Task: estimate the DFT-r2SCAN result for CaLa₂HfO₆ in R3, no. 146 (remark: signs depend on the cell's orientation).
Answer: r13^el -0.27 pm/V, r11^el -0.16 pm/V, r22^el -0.17 pm/V, r33^el 0.15 pm/V, r51^el -0.28 pm/V and r41^el 0.00 pm/V

Q: What does r²SCAN and r²SCAN+rVV10 give for AgGaTeSe in Cc, no. 9 (remark: signs depend on the cell's orientation)?
A: The r42^el is -5.16 pm/V, the r51^el is 4.91 pm/V, the r23^el is -5.20 pm/V, the r13^el is 4.95 pm/V, the r53^el is 1.59 pm/V and the r31^el is 1.53 pm/V.

Task: estimate the DFT-r2SCAN result for Bi₂MgSnO₆ in R3, no. 146 (remark: signs depend on the cell's orientation).
Answer: r51^el 1.18 pm/V, r13^el 1.12 pm/V, r33^el 0.52 pm/V, r22^el 0.59 pm/V, r11^el 0.22 pm/V and r41^el 0.00 pm/V

Task: estimate the DFT-r2SCAN result for cristobalite-type PON in I2₁2₁2₁, no. 24 (remark: signs depend on the cell's orientation).
Answer: r52^el 1.16 pm/V, r63^el 1.05 pm/V and r41^el 0.99 pm/V

Q: What does r²SCAN and r²SCAN+rVV10 give for rhombohedral WS₂ (remark: signs depend on the cell's orientation)?
A: The r33^el is 1.07 pm/V, the r22^el is 0.52 pm/V, the r51^el is 0.14 pm/V and the r13^el is 0.06 pm/V.

Q: What does DFT-r2SCAN give for Hg2SnSiP4 in I-4 (remark: signs depend on the cell's orientation)?
A: The r63^el is -4.45 pm/V, the r41^el is -4.54 pm/V, the r51^el is 0.97 pm/V and the r13^el is 0.95 pm/V.

Task: estimate the DFT-r2SCAN result for ZnGa₂S₄ in P4̄2m, no. 111 (remark: signs depend on the cell's orientation).
Answer: r41^el -1.73 pm/V and r63^el -1.69 pm/V

Task: estimate the DFT-r2SCAN result for Zn₃GaAlSe₆ in R3, no. 146 (remark: signs depend on the cell's orientation).
Answer: r33^el -3.18 pm/V, r51^el 0.88 pm/V, r13^el 0.90 pm/V, r22^el -0.28 pm/V, r41^el 0.00 pm/V and r11^el -0.18 pm/V